Calculated properties

At the r2SCAN meta-GGA level, V16N (space group P4/mmm) (no spin) shows a volume of 12.9 Å³/atom. At the r2SCAN meta-GGA level, Nb5 S4 (space group I4/m) shows a density of 6.33 g/cm³, an energy above competing phases of 12 meV/atom, a cohesive energy of 5.91 eV/atom and a states at Fermi level of 0.53 per eV per atom. According to DFT (PBEsol), interstitial Co in Zr6As2O (space group C2/m) has a binding energy of one added Co atom of -0.86 eV, a volume that one added Co atom takes up of 14.4 Å³ and a change of the cell's net moment with one Co atom added of 0.00 μB. At the r2SCAN meta-GGA level, Sc2NiSi3 (space group P6/mmm) shows a volume of 16.2 Å³/atom. According to r2SCAN+rVV10, Ca1 Hg1 O2 (space group R-3m) has a calculated band gap of 2.81 eV. According to r2SCAN+rVV10, a (100)-oriented barytocalcite Ba<sub>0.5</sub>Ca<sub>0.5</sub>CO<sub>3</sub> surface has a surface energy of 0.56 J/m2. According to r2SCAN meta-GGA, Bi1 Co16 Ge8 Ti7 (space group Fm-3m) has a volume of 12.6 Å³/atom. According to HSE06 hybrid DFT, Pb3SiO5 (space group P21) has a volume of 17.0 Å³/atom.